Computed values

## zirconium mononitride (Fm-3m, #225), vacancy-mediated germanium diffusion, occupying the N lattice site, associated with a missing N atom
RPBE on r²SCAN geometries results
remark: not checked against measurements
vacancy–solute binding energy, positive for attraction: 0.13 eV

## amorphous oxide with a metal composition of In:Ga:Zn = 1:2:1, O atom (bonded to 1 In, 1 Ga and 1 Zn; 3.26 Å from the defect) at interstitial H (charge -1; as H on metal; nearest metals Zn at 1.6 Å, Zn at 1.8 Å, Zn at 2.9 Å, In at 3.3 Å and Ga at 3.5 Å)
r2SCAN results
remark: not checked against measurements; a learned potential made the glass; usually not the lowest form at this charge; includes a lasting rearrangement of the glass; without the cell's charged background, about 0.2 eV higher per unit of positive charge; with the core hole its sign may differ
initial-state oxygen 1s core-electron binding energy minus its mean value in the film without defects: -0.18 eV
O 1s binding energy shift without final-state effects, relative to the same atom in the absence of the defect: 0.06 eV

## an O vacancy with added H near the interface of amorphous Al2O3 on SnO(001), 2.7 Å into the SnO from interface 1
HSE06+D3(BJ) results
remark: one site in one model; one charge is only metastable; the passivant doesn't stay bonded at the defect; includes a wider rearrangement of the stack; an unsure charge correction; its depth differs with its charge; this method missed its lab check
thermodynamic charge transition level ε(+3/+2) referenced to the SnO valence band maximum: 1.12 eV
thermodynamic charge transition level ε(+3/+1) referenced to the SnO valence band maximum: 0.97 eV
thermodynamic charge transition level ε(+1/-1) referenced to the SnO valence band maximum: 1.51 eV

## N on O's site near the interface of monoclinic HfO2(001) on amorphous SiO2, 0.5 Å deep, m-HfO2 side of interface 2, 2×Hf + 1×Si coordinated site
HISS results
remark: one site in one model; the same calculation in HSE06 missed its lab check
E_t − E_V (0/-1, m-HfO2): 2.81 eV